1. chromium-doped tetragonal Hf0.5Zr0.5O2 (space group P42/nmc) with Cr on 12.5% of its cation sites and compensating vacancies on 3.12% of its O sites, stress-free, one quasi-random Hf14Zr14Cr4O62 cell: r2SCAN+rVV10 (remark: the tetragonal cell is distorted, and is tetragonal only on average) effective coordination number of O 3.3, mean bond distance of O to its bonded neighbours 2.118 Å
2. Hf0.5Zr0.5O2:Y (6.25 cat%) in the monoclinic P21/c phase with compensating V_O on 1.56% of sites, clamped to the polar phase's (001) plane at +2% biaxial strain, in its own lowest orientation, one quasi-random Hf15Zr15Y2O63 cell: r2SCAN+rVV10 effective coordination number of O 3.4, mean bond distance of O to its bonded neighbours 2.136 Å